At the N12 level, CuSn2Sb3 in Cc (at 2 GPa) shows a calculated band gap of 0.00 eV.
At the DFT-PBEsol level, AlGaSTeSe in P1 (-0.5% biaxial strain in the (100) plane) shows a volume of 25.7 A^3/atom.
According to GW (G0W0@PBEsol), HgAg2SiS4 in Pmn2_1 (-4.5% biaxial strain in the (001) plane, other dimensions held) has a strong optical absorption onset E_onset at 10 μm⁻¹ of 2.937 eV, a spectral reflectance at 589 nm of 23.16 %, an index of refraction n for 589 nm light of 2.853, an imaginary refractive index (589 nm) of 0.075, an index of refraction n for 193 nm light of 2.434 and an imaginary refractive index (193 nm) of 1.679.
According to SCAN, HgCd7S6Se2 in P3m1 has a formation energy of -0.70 eV/atom.